Computed values

Compound, Space group, Functional, Remark, Result, observed
LiSr8Mn15Sb16, "Cm, no. 8", r2SCAN+rVV10, -, max. atomic moment 4.26 μB; net magnetization 0.05 T; magnitude of the spin polarization at the Fermi level 5 %; energy of the lowest non-ferromagnetic order relative to the ferromagnetic state -196 meV per magnetic atom, -
Ag24RuP7Te32, "Cm, no. 8", r2SCAN+rVV10, -, max. atomic moment 0.38 μB; net magnetization 0.00 T; energy of the lowest non-ferromagnetic order relative to the ferromagnetic state -2 meV per magnetic atom, -
beta-NiC2O4, -, r2SCAN+U, -, max. atomic moment 1.70 μB; net magnetization 0.00 T; energy of the lowest non-ferromagnetic order relative to the ferromagnetic state -18 meV per magnetic atom, -
Ca5UN5, "C2/m, no. 12", r2SCAN+rVV10, the magnetic order is undecided, max. atomic moment 0.05 μB; net magnetization 0.07 T, -
μ-Nb6Fe7, R-3m, r2SCAN, -, max. atomic moment 2.72 μB; net magnetization 0.00 T; magnitude of the spin polarization at the Fermi level 0.00 %; energy of the lowest non-ferromagnetic order relative to the ferromagnetic state -21 meV per magnetic atom, -
Zr2RuGa3, "P63/mmc, no. 194", r2SCAN, -, max. atomic moment 0.24 μB; net magnetization 0.09 T; magnitude of the spin polarization at the Fermi level 53 %; energy of the lowest non-ferromagnetic order relative to the ferromagnetic state 8 meV per magnetic atom, -
Zr2Fe7, C2/m, r2SCAN, -, max. atomic moment 2.75 μB; net magnetization 1.44 T; magnitude of the spin polarization at the Fermi level 16 %; energy of the lowest non-ferromagnetic order relative to the ferromagnetic state 73 meV per magnetic atom, -
Al31ReO48, R3, r2SCAN, the magnetic order is undecided, max. atomic moment 0.95 μB; net magnetization 0.03 T; energy of the lowest non-ferromagnetic order relative to the ferromagnetic state 0.0 meV per magnetic atom, -
GdBiO3, "R-3, no. 148", r2SCAN, -, max. atomic moment 6.85 μB; net magnetization 0.00 T; energy of the lowest non-ferromagnetic order relative to the ferromagnetic state -3 meV per magnetic atom, -
Cu16Mg7MnSn8Te32, "I-42m, no. 121", r2SCAN+rVV10, the magnetic order is undecided, max. atomic moment 4.33 μB; net magnetization 0.03 T; energy of the lowest non-ferromagnetic order relative to the ferromagnetic state -1 meV per magnetic atom, -
HfMoO4, "C2/m, no. 12", r2SCAN, -, max. atomic moment 0.37 μB; net magnetization 0.00 T; energy of the lowest non-ferromagnetic order relative to the ferromagnetic state -9 meV per magnetic atom, -
Mn3Pt, "P63/mmc, no. 194", r2SCAN, -, max. atomic moment 3.95 μB; net magnetization 0.73 T; magnitude of the spin polarization at the Fermi level 22 %; energy of the lowest non-ferromagnetic order relative to the ferromagnetic state -209 meV per magnetic atom, "Mn3Pt (phase not stated): ordered moment 3 μB (for Mn, 77 K, atomically ordered)"
GdNiIn, P-62m, r2SCAN, -, max. atomic moment 7.15 μB; net magnetization 1.42 T; magnitude of the spin polarization at the Fermi level 4 %; energy of the lowest non-ferromagnetic order relative to the ferromagnetic state 16 meV per magnetic atom, -
MnPt2Al4, "R-3m, no. 166", r2SCAN, -, max. atomic moment 3.66 μB; net magnetization 0.00 T; magnitude of the spin polarization at the Fermi level 0.00 %; energy of the lowest non-ferromagnetic order relative to the ferromagnetic state -21 meV per magnetic atom, -
Ag8OsV7F48, "R-3, no. 148", r2SCAN, the magnetic order is undecided, max. atomic moment 1.40 μB; net magnetization 0.04 T; energy of the lowest non-ferromagnetic order relative to the ferromagnetic state 0.0 meV per magnetic atom, -
Eu2H5, I41/amd, r2SCAN, -, max. atomic moment 6.35 μB; net magnetization 1.87 T; magnitude of the spin polarization at the Fermi level 100 %; energy of the lowest non-ferromagnetic order relative to the ferromagnetic state 17 meV per magnetic atom, -